DFT results

Within Stillinger-Weber (force field), a sheet of WMoTe4 (+1.5% uniaxial strain in its plane, at right angles to a shortest lattice vector, other dimensions held) is found to have a strain-induced change in total energy of 2.190 meV atom⁻¹ and a uniaxial stress (tension positive) of 1.260 N/m.
Within PBEsol, Al₂PSb (space group P3m1) (-3% uniaxial strain along [11-20], other dimensions held) is found to have a strain-induced change in total energy of 8.471 meV atom⁻¹ and a stress along the uniaxial loading direction (positive for tension) of -3.715 GPa.
Nb3Al5 (space group Pmmm) (+0.75% biaxial strain in the (001) plane) was studied in PET-OMat-S (machine-learned potential), where its strain-induced change in total energy equals 1.160 meV atom⁻¹ and its ⟨σ∥⟩ (tension positive) equals 1.457 GPa.
Within PBEsol, ScInN₂ (space group P-6m2) (+1.2% uniaxial strain along [0001]) is found to have a strain-induced change in total energy of 1.088 meV atom⁻¹ and a stress along the uniaxial loading direction (positive for tension) of 2.188 GPa.
Within SevenNet-l3i5 (machine-learned potential), CoAgCuPd (space group P3m1) (+2.4% biaxial strain in the (0001) plane, other dimensions held) is found to have a strain-induced change in total energy of 15.12 meV atom⁻¹ and a ⟨σ∥⟩ (tension positive) of 5.997 GPa.
Within MACE-MPA-0 (machine-learned potential), CoSb3 (space group Im-3) (+1.5% uniaxial strain along [111], other dimensions held) is found to have a strain-induced change in total energy of 2.581 meV atom⁻¹ and a stress along the uniaxial loading direction (positive for tension) of 2.293 GPa.
Within PET-OMat-S (machine-learned potential), cubic LaAlO₃ (space group Pm-3m) (+1.5% shear strain between [110] and [001]) is found to have a strain-induced change in total energy of 1.167 meV atom⁻¹ and a shearing stress of 2.233 GPa.
karrooite (MgTi₂O₅) (space group Cmcm) (+2.25% shear strain between [010] and [001]) was studied in rigid-ion Morse (force field), where its strain-induced change in total energy equals 1.181 meV atom⁻¹ and its shearing stress equals 1.455 GPa.
CdTe (space group P6₄22) (-1% uniaxial strain along [0001]) was studied in Stillinger-Weber (force field), where its strain-induced change in total energy equals 0.257 meV atom⁻¹ and its stress along the uniaxial loading direction (positive for tension) equals -0.249 GPa.
Within PBEsol, MgZn3O4 (space group P3m1) (+4.5% uniaxial strain along [0001]) is found to have a strain-induced change in total energy of 10.40 meV atom⁻¹ and a stress along the uniaxial loading direction (positive for tension) of 6.812 GPa.
Within PBEsol, Pb2SSe (space group P4/nmm) (-2.4% uniaxial strain along [001], other dimensions held) (remark: doubtful) is found to have a strain-induced change in total energy of 7.945 meV atom⁻¹.
AuAg₂Bi₂ (space group Cmce) (-1.2% biaxial strain in the (100) plane) was studied in PBEsol, where its strain-induced change in total energy equals 2.570 meV atom⁻¹ and its ⟨σ∥⟩ (tension positive) equals -1.518 GPa.